Computed values

According to r²SCAN+U, MnO5Sr2Tl (P4/mmm) has a 6s-projected electron count per Tl site in the occupied bands of 1.0, a centre of gravity of the occupied Tl 6s states with respect to the top of the valence band of -5.45 eV, a 6p-projected electron count per Tl site in the occupied bands of 0.8, a centre of gravity of the occupied Tl 6p states with respect to the top of the valence band of -2.67 eV, a 3d-projected electron count per Mn site in the occupied bands of 4.9 and a centre of gravity of the occupied Mn 3d states with respect to the top of the valence band of -3.64 eV.

According to r²SCAN+U, CaMg14O16V (Pmmm) has a 3d-projected electron count per V site in the occupied bands of 3.6, a centre of gravity of the occupied V 3d states with respect to the top of the valence band of -1.18 eV, a 2p-projected electron count per O site in the occupied bands of 5.5 and a centre of gravity of the occupied O 2p states with respect to the top of the valence band of -5.08 eV.

According to r²SCAN, Ag2CuIn3Mg3 (P-62m) has a 3d-projected electron count per Cu site in the occupied bands of 9.7, a DOS-weighted average of E − E_F over occupied Cu 3d states of -3.46 eV, a 4d-projected electron count per Ag site in the occupied bands of 9.8, a DOS-weighted average of E − E_F over occupied Ag 4d states of -5.50 eV, a 5s-projected electron count per In site in the occupied bands of 1.5 and a DOS-weighted average of E − E_F over occupied In 5s states of -5.68 eV.

At the r²SCAN level, Au6Ga2Zn (C2/m) shows a 4p-projected electron count per Ga site in the occupied bands of 2.3 and a DOS-weighted average of E − E_F over occupied Ga 4p states of -4.19 eV.

At the r²SCAN+rVV10 level, RbK3Na2As2 (P3m1) shows a 4p-projected electron count per Rb site in the occupied bands of 6.0, a centre of gravity of the occupied Rb 4p states with respect to the top of the valence band of -11.95 eV, a 3p-projected electron count per K site in the occupied bands of 6.0, a centre of gravity of the occupied K 3p states with respect to the top of the valence band of -14.75 eV, a 4s-projected electron count per As site in the occupied bands of 1.8 and a centre of gravity of the occupied As 4s states with respect to the top of the valence band of -8.61 eV.

According to r²SCAN, CdKNaO2 (C2/m) has a 3p-projected electron count per K site in the occupied bands of 6.0, a centre of gravity of the occupied K 3p states with respect to the top of the valence band of -12.69 eV, a 4d-projected electron count per Cd site in the occupied bands of 9.9, a centre of gravity of the occupied Cd 4d states with respect to the top of the valence band of -7.16 eV, a 2p-projected electron count per O site in the occupied bands of 5.3 and a centre of gravity of the occupied O 2p states with respect to the top of the valence band of -1.27 eV.

According to r²SCAN, Ca2Ag3Ga4Sn (P-4m2) has a 4d-projected electron count per Ag site in the occupied bands of 9.7, a DOS-weighted average of E − E_F over occupied Ag 4d states of -5.39 eV, a 4s-projected electron count per Ga site in the occupied bands of 1.4, a DOS-weighted average of E − E_F over occupied Ga 4s states of -6.23 eV, a 4p-projected electron count per Ga site in the occupied bands of 2.6 and a DOS-weighted average of E − E_F over occupied Ga 4p states of -2.74 eV.

According to r²SCAN+rVV10, C13H12HgN8 (P-1) has a 5d-projected electron count per Hg site in the occupied bands of 9.9, a centre of gravity of the occupied Hg 5d states with respect to the top of the valence band of -5.52 eV, a 2p-projected electron count per C site in the occupied bands of 2.8, a centre of gravity of the occupied C 2p states with respect to the top of the valence band of -5.22 eV, a 2p-projected electron count per N site in the occupied bands of 3.3 and a centre of gravity of the occupied N 2p states with respect to the top of the valence band of -4.54 eV.

According to r²SCAN, Cu2InLa2 (Pbam) has a 5d-projected electron count per La site in the occupied bands of 2.3, a DOS-weighted average of E − E_F over occupied La 5d states of -2.03 eV, a 4f-projected electron count per La site in the occupied bands of 0.2, a DOS-weighted average of E − E_F over occupied La 4f states of -1.44 eV, a 3d-projected electron count per Cu site in the occupied bands of 9.7 and a DOS-weighted average of E − E_F over occupied Cu 3d states of -3.27 eV.

At the r²SCAN level, NpO12Ta3Tl2 (R-3m) shows a 5f-projected electron count per Np site in the occupied bands of 3.5, a centre of gravity of the occupied Np 5f states with respect to the top of the valence band of -2.48 eV, a 5d-projected electron count per Ta site in the occupied bands of 2.3, a centre of gravity of the occupied Ta 5d states with respect to the top of the valence band of -3.68 eV, a 2p-projected electron count per O site in the occupied bands of 4.7 and a centre of gravity of the occupied O 2p states with respect to the top of the valence band of -2.36 eV.

At the r²SCAN level, ZrIrSn (F-43m) shows a 5p-projected electron count per Sn site in the occupied bands of 2.9 and a DOS-weighted average of E − E_F over occupied Sn 5p states of -2.60 eV.

At the r²SCAN level, Al8Cr4Si3 (P-1) shows a 3d-projected electron count per Cr site in the occupied bands of 5.5, a DOS-weighted average of E − E_F over occupied Cr 3d states of -2.01 eV, a 3p-projected electron count per Al site in the occupied bands of 2.1, a DOS-weighted average of E − E_F over occupied Al 3p states of -4.41 eV, a 3p-projected electron count per Si site in the occupied bands of 2.6 and a DOS-weighted average of E − E_F over occupied Si 3p states of -4.53 eV.

At the r²SCAN level, Bi2NbRh2Sc (Pmn21) shows a 3d-projected electron count per Sc site in the occupied bands of 1.8, a centre of gravity of the occupied Sc 3d states with respect to the top of the valence band of -1.95 eV, a 4d-projected electron count per Nb site in the occupied bands of 4.1, a centre of gravity of the occupied Nb 4d states with respect to the top of the valence band of -2.48 eV, a 4d-projected electron count per Rh site in the occupied bands of 8.4 and a centre of gravity of the occupied Rh 4d states with respect to the top of the valence band of -2.93 eV.

According to r²SCAN, Ba2Pd2Sr (P4/mbm) has a 5p-projected electron count per Ba site in the occupied bands of 6.0, a DOS-weighted average of E − E_F over occupied Ba 5p states of -13.95 eV, a 4d-projected electron count per Pd site in the occupied bands of 9.7 and a DOS-weighted average of E − E_F over occupied Pd 4d states of -2.46 eV.

According to r²SCAN+rVV10, PtIn6Bi2 (P-62m) has a 5d-projected electron count per Pt site in the occupied bands of 9.0, a DOS-weighted average of E − E_F over occupied Pt 5d states of -3.67 eV, a 5s-projected electron count per In site in the occupied bands of 1.3, a DOS-weighted average of E − E_F over occupied In 5s states of -4.80 eV, a 5p-projected electron count per In site in the occupied bands of 1.7 and a 6s-projected electron count per Bi site in the occupied bands of 1.7.

At the r²SCAN level, AsPRh4 (R-3m) shows a 3p-projected electron count per P site in the occupied bands of 3.3 and a DOS-weighted average of E − E_F over occupied P 3p states of -5.65 eV.

At the r²SCAN level, InRhTi2 (P4/mmm) shows a 3d-projected electron count per Ti site in the occupied bands of 2.8, a DOS-weighted average of E − E_F over occupied Ti 3d states of -1.85 eV, a 4d-projected electron count per Rh site in the occupied bands of 8.3, a DOS-weighted average of E − E_F over occupied Rh 4d states of -3.30 eV, a 5s-projected electron count per In site in the occupied bands of 1.1 and a DOS-weighted average of E − E_F over occupied In 5s states of -6.30 eV.

At the r²SCAN+U level, MnO6RhSn (P42nm) shows a 5p-projected electron count per Sn site in the occupied bands of 0.8, a centre of gravity of the occupied Sn 5p states with respect to the top of the valence band of -5.31 eV, a 2p-projected electron count per O site in the occupied bands of 4.9 and a centre of gravity of the occupied O 2p states with respect to the top of the valence band of -3.86 eV.

According to r²SCAN, Heusler Co2HfSn has a 3d-projected electron count per Co site in the occupied bands of 7.9, a DOS-weighted average of E − E_F over occupied Co 3d states of -2.03 eV, a 5d-projected electron count per Hf site in the occupied bands of 3.3, a DOS-weighted average of E − E_F over occupied Hf 5d states of -2.80 eV, a 5s-projected electron count per Sn site in the occupied bands of 1.2 and a DOS-weighted average of E − E_F over occupied Sn 5s states of -8.84 eV.

According to r²SCAN, La6O8Se (R-3) has a 5d-projected electron count per La site in the occupied bands of 1.2, a centre of gravity of the occupied La 5d states with respect to the top of the valence band of -2.02 eV, a 4f-projected electron count per La site in the occupied bands of 0.2, a centre of gravity of the occupied La 4f states with respect to the top of the valence band of -1.18 eV, a 2p-projected electron count per O site in the occupied bands of 4.8 and a centre of gravity of the occupied O 2p states with respect to the top of the valence band of -1.55 eV.

At the r²SCAN+U level, FeLa2O6Pt (P-1) shows a 5d-projected electron count per La site in the occupied bands of 1.1, a centre of gravity of the occupied La 5d states with respect to the top of the valence band of -4.28 eV, a 4f-projected electron count per La site in the occupied bands of 0.2, a centre of gravity of the occupied La 4f states with respect to the top of the valence band of -3.34 eV, a 3d-projected electron count per Fe site in the occupied bands of 6.1 and a centre of gravity of the occupied Fe 3d states with respect to the top of the valence band of -3.54 eV.

At the r²SCAN level, Ni3S (C2) shows a 3d-projected electron count per Ni site in the occupied bands of 8.9, a DOS-weighted average of E − E_F over occupied Ni 3d states of -1.95 eV, a 3p-projected electron count per S site in the occupied bands of 4.5 and a DOS-weighted average of E − E_F over occupied S 3p states of -6.86 eV.

At the r²SCAN level, O8Rb3ScTa2 (P-3m1) shows a 2p-projected electron count per O site in the occupied bands of 5.0 and a centre of gravity of the occupied O 2p states with respect to the top of the valence band of -1.62 eV.

At the r²SCAN level, AsGaRu2 (P4/mmm) shows a 4s-projected electron count per As site in the occupied bands of 1.5, a DOS-weighted average of E − E_F over occupied As 4s states of -12.37 eV, a 4p-projected electron count per As site in the occupied bands of 3.1 and a DOS-weighted average of E − E_F over occupied As 4p states of -5.61 eV.

At the r²SCAN level, Ga2NiV (P4/mmm) shows a 3d-projected electron count per V site in the occupied bands of 4.0, a DOS-weighted average of E − E_F over occupied V 3d states of -1.87 eV, a 3d-projected electron count per Ni site in the occupied bands of 8.9, a DOS-weighted average of E − E_F over occupied Ni 3d states of -2.15 eV, a 4s-projected electron count per Ga site in the occupied bands of 1.0 and a DOS-weighted average of E − E_F over occupied Ga 4s states of -7.66 eV.

According to r²SCAN, As2Fe4Zr (P42/mnm) has a 4p-projected electron count per As site in the occupied bands of 3.9 and a DOS-weighted average of E − E_F over occupied As 4p states of -5.09 eV.

According to r²SCAN, ScPdPt6 (P4/mmm) has a 3d-projected electron count per Sc site in the occupied bands of 1.8, a DOS-weighted average of E − E_F over occupied Sc 3d states of -3.23 eV, a 4d-projected electron count per Pd site in the occupied bands of 9.3, a DOS-weighted average of E − E_F over occupied Pd 4d states of -2.58 eV, a 5d-projected electron count per Pt site in the occupied bands of 8.9 and a DOS-weighted average of E − E_F over occupied Pt 5d states of -3.36 eV.

At the r²SCAN level, Ga5PtU (P4/mmm) shows a 6d-projected electron count per U site in the occupied bands of 3.1, a DOS-weighted average of E − E_F over occupied U 6d states of -3.64 eV, a 5f-projected electron count per U site in the occupied bands of 3.0, a DOS-weighted average of E − E_F over occupied U 5f states of -0.92 eV, a 5d-projected electron count per Pt site in the occupied bands of 8.8 and a DOS-weighted average of E − E_F over occupied Pt 5d states of -4.61 eV.

According to r²SCAN, erbium aluminum garnet (Al5Er3O12) has a 5d-projected electron count per Er site in the occupied bands of 1.2, a centre of gravity of the occupied Er 5d states with respect to the top of the valence band of -2.45 eV, a 3p-projected electron count per Al site in the occupied bands of 0.7, a centre of gravity of the occupied Al 3p states with respect to the top of the valence band of -3.16 eV, a 2p-projected electron count per O site in the occupied bands of 5.1 and a centre of gravity of the occupied O 2p states with respect to the top of the valence band of -1.94 eV.

At the r²SCAN level, CoFe3 (P-1) shows a 3d-projected electron count per Fe site in the occupied bands of 6.8, a DOS-weighted average of E − E_F over occupied Fe 3d states of -2.53 eV, a 3d-projected electron count per Co site in the occupied bands of 7.8 and a DOS-weighted average of E − E_F over occupied Co 3d states of -2.68 eV.

According to r²SCAN+U, F2MgMn2O8P2 (P1) has a 2p-projected electron count per F site in the occupied bands of 5.7 and a centre of gravity of the occupied F 2p states with respect to the top of the valence band of -4.60 eV.

At the r²SCAN+rVV10 level, Br2HPu (P63/mmc) shows a 6d-projected electron count per Pu site in the occupied bands of 2.0, a 5f-projected electron count per Pu site in the occupied bands of 5.3, a centre of gravity of the occupied Pu 5f states with respect to the top of the valence band of -0.86 eV, a 1s-projected electron count per H site in the occupied bands of 1.0, a centre of gravity of the occupied H 1s states with respect to the top of the valence band of -3.53 eV and a 4p-projected electron count per Br site in the occupied bands of 5.2.